Calculated properties

amorphous oxide with a metal composition of In:Ga:Zn = 2:3:1, In atom (bonded to 5 O; 3.74 Å from the defect) at an O vacancy (charge +2; the missing O was bonded to 2 In, 1 Ga and 1 Zn; nearest metals In at 2.3 Å, In at 2.6 Å, Zn at 2.7 Å, Ga at 2.7 Å and In at 3.4 Å); r2SCAN (remark: such values missed their lab check, which had only other elements; a learned potential made the glass); ¹¹⁵In quadrupolar coupling constant C_Q: 211 MHz; asymmetry parameter η of the electric field gradient tensor: 0.42
amorphous oxide with a metal composition of In:Ga:Zn = 3:1:1, In atom (bonded to 6 O at 2.07 to 2.32 Å), quenched, defect-free, sample ID 7; HSE06 on r2SCAN geometries (remark: such values missed their lab check, which had only other elements; a learned potential made the glass); ¹¹⁵In quadrupolar coupling constant C_Q: -206 MHz
a-In-Ga-O (cation ratio In:Ga = 3:1), In atom (bonded to 6 O; 3.21 Å from the defect) at an O vacancy (charge +2; the missing O was bonded to 2 In and 1 Ga; nearest metals Ga at 2.1 Å, In at 2.5 Å, In at 2.7 Å, In at 3.1 Å and In at 3.2 Å); LAK on r2SCAN geometries (remark: such values missed their lab check, which had only other elements; a learned potential made the glass); ¹¹⁵In quadrupolar coupling constant C_Q: -195 MHz
amorphous oxide with a metal composition of In:Ga:Zn = 3:2:1, In atom (bonded to 5 O at 2.09 to 2.21 Å), quenched, defect-free, sample ID 4; HSE06 on r2SCAN geometries (remark: such values missed their lab check, which had only other elements; a learned potential made the glass); ¹¹⁵In quadrupolar coupling constant C_Q: 254 MHz
a-In-Ga-O (cation ratio In:Ga = 2:1), In atom (bonded to 6 O at 2.06 to 2.53 Å), quenched, defect-free, sample ID 3; HSE06 on r2SCAN geometries (remark: such values missed their lab check, which had only other elements; a learned potential made the glass; the sign means little, as η is near 1); ¹¹⁵In quadrupolar coupling constant C_Q: -188 MHz
amorphous In-Zn oxide (In:Zn = 1:2), In atom (bonded to 5 O and 1 H; to 5 O without the defect; 2.18 Å from the defect) at interstitial H (charge -1; as H on metal; nearest metals Zn at 1.6 Å, In at 2.2 Å, Zn at 2.4 Å, Zn at 3.1 Å and In at 3.3 Å); LAK on r2SCAN geometries (remark: such values missed their lab check, which had only other elements; a learned potential made the glass; usually not the lowest form at this charge); ¹¹⁵In quadrupolar coupling constant C_Q: 306 MHz
amorphous oxide with a metal composition of In:Ga:Zn = 1:2:1, In atom (bonded to 6 O; 2.70 Å from the defect) at interstitial H (charge -1; as a hydroxyl; nearest metals Zn at 2.3 Å, Ga at 2.6 Å, In at 2.7 Å, In at 2.7 Å and In at 2.8 Å); r2SCAN (remark: such values missed their lab check, which had only other elements; a learned potential made the glass; metals trap two of the electrons, and in HSE06 such forms are almost never as stable as charge +1; includes a lasting rearrangement of the glass); ¹¹⁵In quadrupolar coupling constant C_Q: 220 MHz; asymmetry parameter η of the electric field gradient tensor: 0.39
a-In-Zn-O (cation ratio In:Zn = 1:3), In atom (bonded to 5 O; 3.63 Å from the defect) at an O vacancy holding two H (charge +2; as one H on metal and a hydroxyl; the missing O was bonded to 3 In and 1 Zn; nearest metals Zn at 1.7 Å, In at 2.0 Å, In at 2.6 Å, In at 3.0 Å and In at 3.6 Å); r2SCAN (remark: such values missed their lab check, which had only other elements; a learned potential made the glass); ¹¹⁵In quadrupolar coupling constant C_Q: -253 MHz; asymmetry parameter η of the electric field gradient tensor: 0.68
amorphous oxide with a metal composition of In:Ga:Zn = 2:1:3, In atom (bonded to 5 O; to 6 O without the defect; 2.41 Å from the defect) at an O vacancy (charge +2; the missing O was bonded to 3 In and 1 Zn; nearest metals In at 2.2 Å, Zn at 2.4 Å, In at 2.4 Å, In at 2.5 Å and Zn at 2.8 Å); LAK on r2SCAN geometries (remark: such values missed their lab check, which had only other elements; a learned potential made the glass); ¹¹⁵In quadrupolar coupling constant C_Q: 307 MHz
In2O3 in the amorphous state, In atom (bonded to 5 O; to 4 O without the defect; 2.54 Å from the defect) at interstitial H (charge -1; as a hydroxyl; nearest metals In at 2.5 Å, In at 2.6 Å, In at 2.8 Å, In at 2.9 Å and In at 3.0 Å); LAK on r2SCAN geometries (remark: such values missed their lab check, which had only other elements; a learned potential made the glass; it may ionize in a larger cell; metals trap two of the electrons, and in HSE06 such forms are almost never as stable as charge +1; includes a lasting rearrangement of the glass); ¹¹⁵In quadrupolar coupling constant C_Q: -251 MHz
amorphous oxide with a metal composition of In:Ga:Zn = 10:1:1, In atom (bonded to 5 O at 2.11 to 2.21 Å), quenched, defect-free, sample ID 7; HSE06 on r2SCAN geometries (remark: such values missed their lab check, which had only other elements; a learned potential made the glass); ¹¹⁵In quadrupolar coupling constant C_Q: 200 MHz
a-In-Zn-O (cation ratio In:Zn = 2:1), In atom (bonded to 6 O at 2.13 to 2.41 Å), quenched, defect-free, sample ID 7; r2SCAN (remark: such values missed their lab check, which had only other elements; a learned potential made the glass); ¹¹⁵In quadrupolar coupling constant C_Q: 135 MHz; asymmetry parameter η of the electric field gradient tensor: 0.78
amorphous oxide with a metal composition of In:Ga:Zn = 4:1:1, In atom (bonded to 5 O; 2.70 Å from the defect) at interstitial H (charge -1; as a hydroxyl; nearest metals In at 2.6 Å, In at 2.7 Å, In at 2.7 Å, In at 2.7 Å and In at 2.7 Å); r2SCAN (remark: such values missed their lab check, which had only other elements; a learned potential made the glass; the structure isn't a minimum in HSE06; it may ionize in a larger cell; metals trap two of the electrons, and in HSE06 such forms are almost never as stable as charge +1); ¹¹⁵In quadrupolar coupling constant C_Q: -169 MHz; asymmetry parameter η of the electric field gradient tensor: 0.82
amorphous oxide with a metal composition of In:Ga:Zn = 1:1:2, In atom (bonded to 6 O at 2.10 to 2.47 Å), quenched, defect-free, sample ID 7; HSE06 on r2SCAN geometries (remark: such values missed their lab check, which had only other elements; a learned potential made the glass); ¹¹⁵In quadrupolar coupling constant C_Q: 258 MHz
amorphous In-Zn oxide (In:Zn = 1:1), In atom (bonded to 5 O; to 4 O without the defect; 3.03 Å from the defect) at an O vacancy (charge +2; the missing O was bonded to 2 In and 2 Zn; nearest metals Zn at 2.1 Å, In at 2.3 Å, Zn at 2.5 Å, In at 3.0 Å and In at 3.6 Å); LAK on r2SCAN geometries (remark: such values missed their lab check, which had only other elements; a learned potential made the glass; includes a lasting rearrangement of the glass); ¹¹⁵In quadrupolar coupling constant C_Q: -333 MHz
amorphous InGaZnO4 (cooled at 270 K/ps), In atom (bonded to 6 O; 3.97 Å from the defect) at an O vacancy holding one H (charge -1; as H on metal; the missing O was bonded to 1 In, 1 Ga and 2 Zn; nearest metals Ga at 1.7 Å, Zn at 1.9 Å, In at 2.1 Å, Zn at 2.2 Å and Zn at 3.4 Å); r2SCAN (remark: such values missed their lab check, which had only other elements; a learned potential made the glass; metals trap two of the electrons, and in HSE06 such forms are almost never as stable as charge +1); ¹¹⁵In quadrupolar coupling constant C_Q: -219 MHz; asymmetry parameter η of the electric field gradient tensor: 0.82
a-In-Zn-O (cation ratio In:Zn = 5:1), In atom (bonded to 6 O at 2.08 to 2.26 Å), quenched, defect-free, sample ID 7; HSE06 on r2SCAN geometries (remark: such values missed their lab check, which had only other elements; a learned potential made the glass); ¹¹⁵In quadrupolar coupling constant C_Q: -168 MHz
amorphous oxide with a metal composition of In:Ga:Zn = 1:4:1, In atom (bonded to 6 O; to 5 O without the defect; 3.04 Å from the defect) at an O vacancy (charge +2; the missing O was bonded to 2 Ga and 1 Zn; nearest metals Zn at 2.0 Å, Ga at 2.3 Å, Ga at 2.6 Å, In at 3.0 Å and Ga at 3.7 Å); HSE06 on r2SCAN geometries (remark: such values missed their lab check, which had only other elements; a learned potential made the glass; includes a lasting rearrangement of the glass); ¹¹⁵In quadrupolar coupling constant C_Q: -364 MHz
amorphous oxide with a metal composition of In:Ga:Zn = 1:3:6, In atom (bonded to 5 O; 3.50 Å from the defect) at an O vacancy (charge +2; the missing O was bonded to 1 Ga and 3 Zn; nearest metals Zn at 2.0 Å, Zn at 2.5 Å, Zn at 2.8 Å, Zn at 2.8 Å and Ga at 3.0 Å); HSE06 on r2SCAN geometries (remark: such values missed their lab check, which had only other elements; a learned potential made the glass; includes a lasting rearrangement of the glass; the sign means little, as η is near 1); ¹¹⁵In quadrupolar coupling constant C_Q: 263 MHz
amorphous In-Ga-Zn oxide (In:Ga:Zn = 2:1:1), In atom (neighbours O at 2.06, 2.11, 2.14 and 2.24 Å; H at 1.81 Å; nearest metal Ga at 3.05 Å; 1.81 Å from the defect) at an O vacancy holding one H (charge +1; as H on metal; the missing O was bonded to 3 In; nearest metals In at 1.9 Å, In at 2.1 Å, In at 2.3 Å, In at 3.1 Å and Ga at 3.3 Å); HSE06 on r2SCAN geometries (remark: such values missed their lab check, which had only other elements; a learned potential made the glass); ¹¹⁵In quadrupolar coupling constant C_Q: 383 MHz; asymmetry parameter η of the electric field gradient tensor: 0.49
amorphous In-Ga oxide (In:Ga = 1:2), In atom (bonded to 5 O at 2.08 to 2.21 Å), defect-free, quenched sample 8; HSE06 on r2SCAN geometries (remark: such values missed their lab check, which had only other elements; a learned potential made the glass); ¹¹⁵In quadrupolar coupling constant C_Q: 183 MHz
a-In-Ga-O (cation ratio In:Ga = 1:1), In atom (bonded to 6 O; to 5 O without the defect; 3.46 Å from the defect) at an O vacancy (charge 0; the missing O was bonded to 1 In and 2 Ga; nearest metals In at 1.3 Å, Ga at 1.6 Å, In at 3.5 Å, Ga at 3.5 Å and Ga at 3.5 Å); LAK on r2SCAN geometries (remark: such values missed their lab check, which had only other elements; a learned potential made the glass; includes a lasting rearrangement of the glass); ¹¹⁵In quadrupolar coupling constant C_Q: 254 MHz